Simulation summary

- MgPd5Al4 [P4/mmm], (101) surface, 8.9 Å film: PET-MAD-S 1.6 (machine-learned potential) E_surf 1.8 J/m^2
- orthorhombic CrIr2 (001) [Cmcm], 10.6-Å-thick slab: DFT (r2SCAN) E_surf 2.8 J/m^2
- orthorhombic YB2C (100) [Pbam], 13.4-Å-thick slab: HSE12s (remark: doubtful: it includes the strain energy of another functional's geometry) E_surf 2.6 J/m^2
- tetragonal AgCu (001) [P4/nmm], 14.0-Å-thick slab: DFT (r2SCAN) E_surf 1.0 J/m^2
- orthorhombic LaAuGaAl2 (100) [Imm2], 4.3-Å-thick slab: PET-OMat-S (machine-learned potential) E_surf 1.1 J/m^2
- monoclinic NbW4 (100) [C2/m], 19.4-Å-thick slab: BEEF-vdW (remark: doubtful: it includes the strain energy of another functional's geometry) E_surf 3.6 J/m^2
- Pd3Ni2 [C2/c], (010) surface, 13.1 Å film: DFT-PBEsol E_surf 2.2 J/m^2
- tetragonal Sc4ZrRh5 (101) [P4/mmm], 12.4-Å-thick slab: vdW-DF (remark: doubtful: it includes the strain energy of another functional's geometry) E_surf 2.0 J/m^2
- tetragonal YScRhPt (110) [P4mm], 11.7-Å-thick slab: HSE12s (remark: doubtful: it includes the strain energy of another functional's geometry) E_surf 1.2 J/m^2
- hexagonal Ag2V3S6Te (10-10) [P-62m], 9.4-Å-thick slab: DFT (r2SCAN) E_surf 1.0 J/m^2
- InGa4N2As3 [R3m], (11-20) surface, 7.4 Å film: HSEsol (remark: doubtful: it includes the strain energy of another functional's geometry) E_surf 0.0 J/m^2
- tetragonal CsO4Br (001) [I41/amd], 7.4-Å-thick slab: BLYP (remark: doubtful: it includes the strain energy of another functional's geometry) E_surf 0.0 J/m^2